Calculated properties

Formula & Symmetry & Theory & Result \\
\hline
La2PdAu3Sn2 & #156 & r2SCAN & N(E_F) with SOC 0.65 per eV per atom \\
ordered BaSn1.5Ge0.5 & #25 & r2SCAN & N(E_F) with SOC 0.44 per eV per atom \\
Ba2IrGaN & P4/mmm & r2SCAN+rVV10 & N(E_F) with SOC 0.47 per eV per atom \\
NbW3S8 & #25 & r2SCAN+rVV10 & N(E_F) with SOC 0.22 per eV per atom; cohesive energy with SOC 5.57 eV/atom \\